compound	system	functional	remark	result
gas-phase dissociation InMe2(PH3)⁻ (in loosely held pieces) → InMe2⁻ + PH3	-	ωB97M-V//ωB97X-D3(BJ)	not checked against measurements	ΔE of dissociation at 0 K 0.11 eV
gaseous Hf(MeCp)	name: (methylcyclopentadienyl)hafnium	binary-encounter-Bethe (BEB) theory on Hartree-Fock orbitals with an ωB97M-V threshold	not checked against measurements; its ionization threshold is unsure; Hartree-Fock's electronic state may differ from DFT's	maximum total electron-impact ionization cross section 19.3 Å²; electron energy E_max at peak ionization cross section 64 eV
InGaZnO₄ with an amorphous structure	O vacancy (charge +1; the missing O was bonded to 1 In, 1 Ga and 2 Zn; nearest metals Zn at 1.6 Å, Ga at 1.9 Å, Zn at 2.3 Å, In at 3.0 Å and Ga at 3.2 Å)	HSE06 on r²SCAN geometries	not checked against measurements; a learned potential made the glass; the structure isn't a minimum in HSE06; this form is never the stable one in HSE06	overall ESR hyperfine broadening from In, Ga and H nuclei (standard deviation σ) 48.6 mT; overall ESR hyperfine broadening from In, Ga and H nuclei (standard deviation σ, single dominant nucleus excluded) 8.5 mT; spin participation ratio (as a fraction of a cell of about 170 atoms) 0.042
(100) facet of HfF₄	reaction Hf* + F* + CH4(g) → Hf(CH3)* + HF(g) at a top Hf atom (originally bonded to 6 F), 1.52 nm² cell	HSE06-D3(BJ)//r²SCAN+rVV10	not checked against measurements	ligand uptake energy (negative = exothermic) 2.19 eV
silicon (111) surface with one Si–H bond per top-layer atom	reaction Si-H* + SiH3(NiPr2) → Si-SiH3* + HNiPr2 (ligand exchange on a hydrogen-ended surface), 1.15 nm² cell	RPBE//r²SCAN+rVV10	not checked against measurements; a lower path may exist	intrinsic activation energy (adsorbed state to transition state) 1.30 eV; energy of the transition state with respect to the infinitely separated reactants 1.65 eV; reverse barrier height measured from the adsorbed product state 1.35 eV; overall kinetic barrier (largest E_later − E_earlier over all pairs of states, counting desorption) 1.66 eV
Cl_O in amorphous In-Ga-Zn-O (In:Ga:Zn = 2:3:1)	at an O site originally bonded to Ga at 1.87 Å, Ga at 2.04 Å, In at 2.26 Å, In at 2.41 Å	r²SCAN	a learned potential made the glass; not checked against measurements; one site in one model; may include the glass's own relaxation; in a larger cell the conduction band may take its electrons	charge-state transition level (+1/-1) under the CBM -1.00 eV
polar Pca2₁ ZrO₂ with cation-site fractions of 6.25% Sc and 6.25% Nb	stress-free, one quasi-random Zr28Sc2Nb2O64 cell, lowest unconstrained path found for polarization reversal in 32 formula units	r²SCAN	not checked against measurements; its saddle is one of uniform reversal	polarisation switching barrier 36.8 meV per formula unit
cyclo[C(CH(CH₃)₂)CH₂CH₂CH(CH₃)CH₂CH₂](ads) on Ru(10-11)	-	r²SCAN+rVV10//rev-vdW-DF2	the same calculation in rev-vdW-DF2 missed its lab check	formation energy relative to CH₄(g) and H₂(g) 6.30 eV